{"compound": "trigonal TaHf2S2Se4", "space_group": "P3m1", "system": "neutral selenium on the sulfur site (SeS) (next to 3 Ta), 36-atom cell", "method": "mBEEF", "near-Fermi-level density of states (DOS, window half-width ≈ 0.4 eV) [states/eV per atom]": 0.261}
{"compound": "orthorhombic Zr2ScAs", "space_group": "Cmcm", "system": "silicon-for-arsenic substitution (SiAs), 1 in 6", "method": "r²SCAN", "near-Fermi-level density of states (DOS, window half-width ≈ 0.4 eV) [states/eV per atom]": 0.820}
{"compound": "trigonal Mo2Hf2C3Si", "space_group": "P3m1", "system": "iron-for-molybdenum substitution (FeMo) (site 3 of 4), 8.33% Fe", "method": "r²SCAN-L", "near-Fermi-level density of states (DOS, window half-width ≈ 0.4 eV) [states/eV per atom]": 0.416}
{"compound": "Co2ZrSi2", "space_group": "I4/mmm", "system": "Ga substituting for Co, 1 in 10", "method": "GGA-PBEsol", "near-Fermi-level density of states (DOS, window half-width ≈ 0.4 eV) [states/eV per atom]": 0.584}
{"compound": "GeSbTe3", "system": "S substituting for Te (next to 1 Ge and 2 Sb) in a sheet, 8.33% S", "method": "r²SCAN+SOC", "near-Fermi-level density of states (DOS, window half-width ≈ 0.4 eV) [states/eV per atom]": 0.470}
{"compound": "tetragonal Zn4Cu3Ag", "space_group": "P4/mmm", "system": "neutral zinc on the copper site (ZnCu) (site 3 of 3), 32-atom cell", "method": "r²SCAN", "near-Fermi-level density of states (DOS, window half-width ≈ 0.4 eV) [states/eV per atom]": 0.243}
{"compound": "rhombohedral Sc8PTe3S3", "space_group": "R-3m", "method": "OFR2", "near-Fermi-level density of states (DOS, window half-width ≈ 0.4 eV) [states/eV per atom]": 0.517}
{"compound": "tetragonal Ti2Zr3N5", "space_group": "I4/mmm", "system": "neutral zirconium-site vacancy (VZr) (site 1 of 2), 50-atom cell", "method": "r²SCAN+D3(BJ)-ATM", "near-Fermi-level density of states (DOS, window half-width ≈ 0.4 eV) [states/eV per atom]": 0.346}
{"compound": "rhombohedral Cu3Sr", "space_group": "R-3m", "system": "silver-for-copper substitution (AgCu) (site 1 of 2), 1 in 24", "method": "GGA-PBEsol", "near-Fermi-level density of states (DOS, window half-width ≈ 0.4 eV) [states/eV per atom]": 0.399}
{"compound": "V2P", "space_group": "Pnma", "system": "Nb substituting for V (13-fold site), 12.5% Nb", "method": "rSCAN", "near-Fermi-level density of states (DOS, window half-width ≈ 0.4 eV) [states/eV per atom]": 0.734}
{"compound": "hexagonal Co2Sc", "space_group": "P6_3/mmc", "method": "r²SCAN+rVV10", "near-Fermi-level density of states (DOS, window half-width ≈ 0.4 eV) [states/eV per atom]": 0.890, "spin polarisation in the vicinity of the Fermi level [%]": -47.46, "largest atomic spin magnetic moment [Bohr magnetons]": 1.691}
{"compound": "trigonal AlCo2Si2", "space_group": "P-3m1", "method": "OFR2", "near-Fermi-level density of states (DOS, window half-width ≈ 0.4 eV) [states/eV per atom]": 0.334}